DFT results

Calculations on Fe on the Ga site paired with S on the N site (Fe_Ga–S_N) in wurtzite gallium mononitride (No. 186) (charge 0, Cs symmetry, local vibrational mode: the 2nd highest of 3, in a phonon gap) with r²SCAN (remark: its lab check passed, but had no case like this) yield an isotope shift of the harmonic wavenumber (³⁴S in place of ³²S at the defect's S) of -9.0 cm-1.